DFT results

At the DFT-PBEsol level, the band of the O-H stretch of OH bonded to Hf and Si (one mode per cell) at the reacting site before the step O-HfCl2(OH)* + H2O → O-HfCl(OH)2* + HCl (earlier: HfCl4 binds at O-H and loses Cl as HCl, then H2O replaces the grafted group's Cl with OH, releasing HCl) on SiO2(101) (α-cristobalite, 4.9 single silanols/nm²) (1.6 nm² cell) (remark: not checked against measurements) shows an infrared intensity (per cell, field normal to the surface) of 9.0 km/mol.